DFT results

At the r2SCAN level, interstitial Co in HfO2 (P42/nmc) (remark: this charge state isn't settled) shows a r_min(Co–O), charge state q = +7 of 1.74 Å, a r_min(Co–O), charge state q = +6 of 1.78 Å, a r_min(Co–O), charge state q = +5 of 1.84 Å, a r_min(Co–O), charge state q = +3 of 1.88 Å, a r_min(Co–O), charge state q = +2 of 1.98 Å and a r_min(Co–O), charge state q = 0 of 2.02 Å.
According to DD-RSH-CAM, substitutional Co on the In site (CoIn) in ZnInGaO4 (#160) (remark: this charge state isn't settled) has a r_min(Co–O), charge state q = +4 of 1.86 Å, a Co dopant offset from the lattice site at q = +4 of 0.29 Å, a r_min(Co–O), charge state q = +1 of 1.92 Å, a Co dopant offset from the lattice site at q = +1 of 0.24 Å, a r_min(Co–O), charge state q = 0 of 2.05 Å and a Co dopant offset from the lattice site at q = 0 of 0.01 Å.
According to r2SCAN, substitutional Co on the Zr site (CoZr) in HfZrO4 (#2) (chemically ordered alloy) has a r_min(Co–O), charge state q = +1 of 1.74 Å, a Co dopant offset from the lattice site at q = +1 of 0.36 Å, a r_min(Co–O), charge state q = -3 of 1.99 Å and a Co dopant offset from the lattice site at q = -3 of 0.43 Å.